DFT results

a Ge dangling bond (backed by three O) with added Cl near the interface of nitrided GeO2 on Ge(001) (5.1 Å into the amorphous GeO2 from interface 1) was studied in HSE (remark: one site in one model; the defect moves or rebonds away from this site; the site was built around H, so may be tight; a lower structure may be missing; not checked against measurements), where its passivation reaction energy ΔEr (products minus reactants, Cl2 molecules as the atom reservoir, EF at mid-gap of Ge) equals -2.31 eV and its HCl passivation energy E_pass with 1/2 H2 evolved (EF = Ev + Eg/2 of Ge, exothermic if negative) equals -1.33 eV. the arsenic dangling-bond site (2 Ga + 1 In back bonds) with extra Cl near the interface that Al2O3 forms with the (110) surface of In0.5Ga0.5As (0.6 Å into the In0.5Ga0.5As from interface 1, the upper (110) face of In0.5Ga0.5As against Al2O3) was studied in HSE (remark: one site in one model; the defect moves or rebonds away from this site; the site was built around H, so may be tight; a lower structure may be missing; the passivant doesn't stay bonded at the defect; not checked against measurements), where its passivation reaction energy Er (products minus reactants) using Cl2 molecules as the reference, with the Fermi level halfway between the In0.5Ga0.5As band edges equals -0.83 eV and its energy of passivation by HCl with release of 1/2 H2 (exothermic if negative), Fermi level at mid-gap of In0.5Ga0.5As equals 0.15 eV. Within HISS, an O vacancy with added Cl near the interface of amorphous SiO2 on β-Ga2O3(-201) (1.0 Å into the β-Ga2O3 from interface 1) (remark: one site in one model; not checked against measurements) is found to have a passivation reaction energy (negative if exothermic) exchanging atoms with Cl2 molecules (Fermi level at mid-gap of β-Ga2O3) of -2.45 eV and a passivation reaction energy (negative if exothermic) from HCl, releasing 1/2 H2 (Fermi level at mid-gap of β-Ga2O3) of -1.43 eV. a normal Si–Si bond with one extra Cl near the interface of Si(001) with nitrided SiO2 (1.2 Å into the Si from interface 1) was studied in HISS (remark: one site in one model; not checked against measurements), where its passivation reaction energy ΔEr (products minus reactants, Cl2 molecules as the atom reservoir, EF at mid-gap of Si) equals -0.31 eV and its HCl passivation energy E_pass with 1/2 H2 evolved (EF = Ev + Eg/2 of Si, exothermic if negative) equals 0.71 eV.